Calculated properties

Calculations on the etch step (*N)2(*NH)SiCl + HF(g) → (*N)(*NH)SiClF + *NH (HF breaking the Si-N back bond (to *N)) on β-Si$_{3}$N$_{4}$(0001) with Cl and NH coverages of 6.0 and 6.0 nm⁻² (cell area 1.50 nm²) with r²SCAN+rVV10 (remark: this method missed its lab check on barriers; a higher saddle may lie on the way) yield an activation barrier (from the adsorbed state) of 1.64 eV, a transition-state energy (relative to the separated reactants) of 1.47 eV and a reverse barrier of 1.47 eV. With optB86b-vdW on r²SCAN geometries, we obtain for vacancy-assisted Ni migration in Ta$_{2}$AlC in P6$_{3}$/mmc (substitutional on the Al site, paired with V_Al) (remark: not checked against measurements; a lower path may be missing; activation energies built on it missed their lab check) a migration barrier (within the (001) plane) of 0.65 eV and a top of the highest hop in which the guest moves (above the lowest guest-vacancy pair) of 0.60 eV. With DFT (PBEsol), we obtain for a single Cu adatom on Al(111) with Bi in a quarter of its top layer (remark: the same calculation in r2SCAN+rVV10 missed its lab check on metal adatoms; the adatom is metastable, as it's lower once it enters or rearranges the surface; the adatom is partly embedded, or the surface buckles under it; the added element's arrangement is assumed) an adsorption energy from the free atom (negative if bound) of -3.379 eV. Calculations on the (B$_\text{C}$ + Be$_\text{Si}$) complex in 4H-SiC in P6$_{3}$mc (4H host, Si-sublattice h site and C-sublattice k site, 0 charge state, spin-1/2, near-Cs symmetry) with PBEsol on HSE06 geometries (remark: this charge is never the stable one; probably depends on the cell's size) yield a net spin on all the B atoms of 0.11 electrons, a net spin on all the Be atoms of 0.01 electrons, a net spin on all the C atoms of 0.75 electrons and a net spin on all the Si atoms of 0.12 electrons. With ωB97M-V//ωB97X-D3(BJ), we obtain for the gas-phase ligand-exchange reaction ReCl$_{5}$ + Al(CH$_{3}$)$_{3}$ → Re(CH$_{3}$)Cl$_{4}$ + Al(CH$_{3}$)$_{2}$Cl (remark: not checked against measurements; a far lower saddle may exist; strong spin-orbit coupling is left out) a transition-state enthalpy at 298 K (relative to the separated reactants, triplet path, step 2 of 2) of -71.3 kJ/mol. With r²SCAN+rVV10, we obtain for the reaction O-H* + Ti(NMe2)4 → O-Ti(NMe2)3* + HNMe2 (first ligand exchange) on hydroxylated monoclinic ZrO2(001), with 7.5 bridging OH per nm² (1.07 nm² cell) (remark: not checked against measurements) a reaction energy (from the separated reactants to the separated products) of -1.33 eV, a reaction energy (from the separated reactants to the separated products, at the best site found) of -2.18 eV, a reaction energy (from the separated reactants to the adsorbed products, before desorption) of -1.79 eV and a desorption energy of the gaseous product of 0.46 eV. With r2SCAN meta-GGA, we obtain for a Zn atom (bonded to 5 O; to 4 O without the defect; 2.31 Å from the defect) at an O vacancy (charge +2; the missing O was bonded to 1 In and 3 Zn; nearest metals Zn at 1.9 Å, Zn at 2.3 Å, In at 2.3 Å, Zn at 2.6 Å and Zn at 2.9 Å) in In-Zn-O in the amorphous phase (In:Zn at. ratio 1:2) (remark: such values missed their lab check; a learned potential made the glass) a quadrupole coupling C_Q of ⁶⁷Zn of -25.5 MHz and a field-gradient asymmetry η of 0.73. With r2SCAN meta-GGA, we obtain for the (Li$_\text{Ga}$ + O$_\text{N}$) complex in GaN (spin magnetic moments of 2 and 1 μB in charge states +1 and 0, respectively) (remark: one charge would lose its carrier to a band) a mass-weighted displacement ΔQ between the charge states (+1/0) of 1.05 amu^½ Å and a largest displacement of an atom between the charge states (+1/0) of 0.12 Å.